Simulation summary

## TlUSe3 [C2/m]
r2SCAN+rVV10 results
formation energy: -0.98 eV/atom

## Dy3NiAlS7 (dysprosium nickel aluminum sulfide) [P6_3]
r²SCAN results
formation energy: -1.86 eV/atom